r2SCAN on HSE06 geometries predicts that a H interstitial defect neighboring Be substituting for B (Hᵢ–Be_B) in c-boron nitride (charge -1, spin 1/2, about C3v symmetry, nucleus: N with 4 B at 1.55 to 1.57 Å, 3.19 Å from the atom with the most spin, mean of 3 alike) (remark: this charge is never the stable one) has a quadrupole coupling eQVzz/h of ¹⁴N of -0.29 MHz and a net spin on the atom (in its Voronoi cell) of 0.008 electrons.

r2SCAN on HSE06 geometries gives Mg substituting for Al neighboring Mg substituting for Al (MgAl–MgAl) in 2H-aluminum nitride (charge +1, spin 3/2, about C1 symmetry, nucleus: N with 3 Al at 1.90 to 1.93 Å and 1 Mg at 2.12 Å, 3.27 Å from the atom with the most spin) a quadrupole coupling eQVzz/h of ¹⁴N of 4.00 MHz and a net spin on the atom (in its Voronoi cell) of 0.526 electrons.

r2SCAN on HSE06 geometries predicts that a Li interstitial defect neighboring N substituting for O (Liᵢ–N_O) in monoclinic hafnium dioxide (charge -1, spin 1/2, on the O site with 4 Hf at a mean 2.20 Å, about C1 symmetry, nucleus: N with 1 Li at 2.04 Å and 4 Hf at 2.13 to 2.23 Å, part of the defect, 3.95 Å from the atom with the most spin) (remark: this charge is never the stable one) has a quadrupole coupling eQVzz/h of ¹⁴N of 0.53 MHz and a net spin on the atom (in its Voronoi cell) of 0.003 electrons.